DFT results

We ran DFT (LDA) on S-site Sb (Sb_S) in InHS in P-1, No. 2 (1 of 8 replaced) (remark: doubtful: it includes the strain energy of another functional's geometry) and found that its substitution energy E_sub is 2.54 eV.
When a neutral In-on-Ga antisite (In_Ga) in MgInGaTe4 in I-4, No. 82 (35-site supercell, all Δμ = 0 relative to the elemental phases) is calculated with DFT-r2SCAN, the E_f is -0.11 eV.
When N-site C (C_N) in Ti4InGeN2 in P-6m2, No. 187 (1 of 8 replaced) is calculated with DFT-r2SCAN, the density of electronic states g(E) within roughly 0.4 eV on either side of the Fermi level is 0.507 states/eV per atom.
When the (11-20) surface of CsBrF6 in R-3m (8.6 Å film) is calculated with DFT-r2SCAN, the ionization potential is 8.09 eV.
We ran r²SCAN+rVV10+SOC on a neutral Ga-site vacancy (V_Ga) in Ca5MgGa2 in Fmmm, No. 69 (32-site supercell, all Δμ = 0 relative to the elemental phases) and found that its E_f is 1.40 eV.
When a (100) slab of La4RuIr in Cmmm, No. 65 (18.8 Å slab) is calculated with DFT (LDA) (remark: doubtful: it includes the strain energy of another functional's geometry), the surface energy σ is 0.80 J m-2.
When As-site Si (Si_As) (next to 3 Au and 6 Ca) in CaAuAs in P31m, No. 157 (1 of 9 replaced) is calculated with SOGGA, the substitution energy E_sub is 0.66 eV.
When NaLiZnO2 in C2/m, No. 12 is calculated with DFT-HSE06, the ΔHf is -1.59 eV atom⁻¹.